First-principles data

## (112) Sr5Ga2Ge surface [I4/mcm, No. 140]
DFT (r2SCAN) results
Ead (intact CH4, r2SCAN): -0.14 eV

## (11-20) ScRhZrRuTe2 surface [R3m, No. 160]
DFT (r2SCAN) results
Ead (intact CH4, r2SCAN): -0.24 eV

## (101) Li2IrGa6As7 surface [C2, No. 5]
DFT (r2SCAN) results
Ead (intact CH4, r2SCAN): -0.12 eV

## (111) Tm4Rh7Ge6 surface [Im-3m, No. 229]
DFT (r2SCAN) results
Ead (intact CH4, r2SCAN): -0.24 eV

## (100) NbGaSb surface [P4/nmm, No. 129]
DFT (r2SCAN) results
Ead (intact CH4, r2SCAN): -0.30 eV

## (100) CoNi23Ga12Sb12 surface [C2/m, No. 12]
DFT (r2SCAN) results
Ead (intact CH4, r2SCAN): -0.05 eV

## HfNi10ZnGa8 [I4/m], (312) surface
DFT (r2SCAN) results
Ead (intact CH4, r2SCAN): -0.33 eV

## (101) LuNiGe surface [Pnma, No. 62]
DFT (r2SCAN) results
Ead (intact CH4, r2SCAN): -0.26 eV

## (01-15) BaAc2O4 surface [R-3m, No. 166]
DFT (r2SCAN) results
Ead (intact CH4, r2SCAN): -0.15 eV

## (110) TiSi15C16 surface [I-43m, No. 217]
DFT (r2SCAN) results
Ead (intact CH4, r2SCAN): -0.39 eV

## (010) SmAl4C3N surface [Cm, No. 8]
DFT (r2SCAN) results
Ead (intact CH4, r2SCAN): -0.35 eV

## (100) Lu2Y5Ni2 surface [C2/c, No. 15]
DFT (r2SCAN) results
Ead (intact CH4, r2SCAN): -0.13 eV

## Ru2GaAs [P21], (100) surface
DFT (r2SCAN) results
Ead (intact CH4, r2SCAN): -0.24 eV

## (010) Co2NiIr surface [Cmcm, No. 63]
DFT (r2SCAN) results
Ead (intact CH4, r2SCAN): -0.09 eV

## (101) TbNiGe surface [Pnma, No. 62]
DFT (r2SCAN) results
Ead (intact CH4, r2SCAN): -0.25 eV

## (001) Sr10Al4Si6O surface [Immm, No. 71]
DFT (r2SCAN) results
Ead (intact CH4, r2SCAN): -0.13 eV